Task: estimate the HSE12 result for Mg5Rh4Pt (space group P4/mmm).
Answer: average DOS within approximately ±0.4 eV of the Fermi level 0.294 states/eV per atom

Q: What does HSE06 hybrid DFT give for rhombohedral RaB2PbO6 (space group R-3, No. 148)?
A: The lattice parameter a is 5.132 Å and the lattice parameter c is 18.58 Å.

Task: estimate the r2SCAN+SOC result for a neutral scandium vacancy in tetragonal Ga5HfSc2 (space group I4mm, No. 107) (periodic cell with 64 atoms).
Answer: average DOS within approximately ±0.4 eV of the Fermi level 0.434 states/eV per atom

Task: estimate the DFT (PBEsol) result for the (010) surface of TiSi3C4 (space group Cm) (7.8 Å film).
Answer: calculated direct band gap 1.079 eV